At the r2SCAN meta-GGA level, CaPd₂Ge (Cmcm, no. 63) shows an average Bader charge of Ca of 1.40 e, an average Bader charge of Pd of -0.69 e and an average Bader charge of Ge of -0.02 e. At the r2SCAN+rVV10 level, Ca(NH₃)₂(BH₄)₂ (Pbcn, no. 60) shows an average Bader charge of Ca of 1.61 e, an average Bader charge of B of 1.77 e, an average Bader charge of N of -1.20 e and an average Bader charge of H of -0.20 e. According to r2SCAN+U, CoV₂O₆ (C2/c, no. 15) has an average Bader charge of Co of 1.52 e, an average Bader charge of V of 2.31 e and an average Bader charge of O of -1.02 e. According to r2SCAN meta-GGA, Co₇Pt₃ (C2/m, no. 12) has an average Bader charge of Co of 0.36 e and an average Bader charge of Pt of -0.84 e. At the r2SCAN+rVV10 level, C₂₄H₂₄Cl₂N₈O₄Pt (P-1, no. 2) shows an average Bader charge of Pt of 0.84 e, an average Bader charge of C of 0.42 e, an average Bader charge of O of -1.24 e, an average Bader charge of N of -1.31 e, an average Bader charge of H of 0.25 e and an average Bader charge of Cl of -0.78 e. At the r2SCAN+rVV10 level, La₄NiBi₂ (I4/mmm, no. 139) shows an average Bader charge of La of 1.26 e, an average Bader charge of Ni of -1.47 e and an average Bader charge of Bi of -1.78 e. At the r2SCAN+rVV10 level, CsPbYBr6 (P312) shows an average Bader charge of Cs of 0.87 e, an average Bader charge of Pb of 1.22 e, an average Bader charge of Y of 2.10 e and an average Bader charge of Br of -0.70 e. According to r2SCAN+rVV10, GdS2Br2 (P-1) has an average Bader charge of Gd of 1.94 e, an average Bader charge of S of -0.30 e and an average Bader charge of Br of -0.67 e. According to r2SCAN meta-GGA, Pd15Cu4Au (P4/mmm) has an average Bader charge of Pd of -0.07 e, an average Bader charge of Cu of 0.31 e and an average Bader charge of Au of -0.16 e. According to r2SCAN meta-GGA, Sc3RhSi3 (Pnma) has an average Bader charge of Sc of 1.51 e, an average Bader charge of Rh of -1.49 e and an average Bader charge of Si of -1.02 e. According to r2SCAN+rVV10, CsTl₄Cl₅ (Immm, no. 71) has an average Bader charge of Cs of 0.85 e, an average Bader charge of Tl of 0.73 e and an average Bader charge of Cl of -0.75 e. According to r2SCAN+rVV10, ordered CuI₀.₅Br₀.₅ (I-42d, no. 122) has an average Bader charge of Cu of 0.45 e, an average Bader charge of I of -0.36 e and an average Bader charge of Br of -0.54 e. According to r2SCAN meta-GGA, LaAg₁₂ (I4/mmm, no. 139) has an average Bader charge of La of 1.64 e and an average Bader charge of Ag of -0.14 e. At the r2SCAN meta-GGA level, Fe₃Co₄Pt (P4/mmm, no. 123) shows an average Bader charge of Fe of 0.36 e, an average Bader charge of Co of -0.02 e and an average Bader charge of Pt of -1.03 e. According to r2SCAN+rVV10, Cs₄AsF (C2/c, no. 15) has an average Bader charge of Cs of 0.68 e, an average Bader charge of As of -1.82 e and an average Bader charge of F of -0.90 e. According to r2SCAN+rVV10, Ga₃ZrCl₇ (Cm, no. 8) has an average Bader charge of Ga of 0.76 e, an average Bader charge of Zr of 2.43 e and an average Bader charge of Cl of -0.67 e.